Computed values

GLLB-SC predicts that a 2D sheet of Ge2SeTe in P2_1/m (2-layer stack) (remark: doubtful: the cells may differ in a second way, such as a distortion that only some of them made, so their differences needn't come from the stated change) has a computed VBM–CBM gap of 0.76 eV.

PET-OMat-S (machine-learned potential) gives the (010) surface of GeSiC in Imm2 (3.4 Å film) a specific surface energy of 0.77 J/m2.

PET-MAD-S 1.6 (machine-learned potential) gives B substituting for C in HfWCN in P3m1 (1 in 9) a substitutional energy of 0.75 eV.

DFT-r2SCAN predicts that a (100)-oriented surface of platinum nickel germanide (PtNiGe) in Pmmn (9.8 Å thick film) has a DOS near E_F (about ±0.2 eV) of 0.503 states/eV per atom.

optB88-vdW predicts that V_H[0] in thorium aluminum hydride (Th2AlH4) in I4/mcm (supercell size: 42 atoms) has a DOS near E_F (about ±0.4 eV) of 0.325 states/eV per atom.

DFT-PBE predicts that Cd2ZnSSe2 (010) in Cm (4.2 Å thick film) has a computed VBM–CBM gap of 2.07 eV.

PET-OMat-S (machine-learned potential) predicts that Zr5C2N3 in R-3m has a heat of formation of -1.48 eV per atom.

DFT-r2SCAN gives Ge_C[0] (site 3 of 3) in Si6C5Ge in Pmm2 (supercell size: 48 atoms) an average outward relaxation of the first-neighbor shell around the defect of 0.283 Å and a maximum change in position of a host atom of 0.290 Å.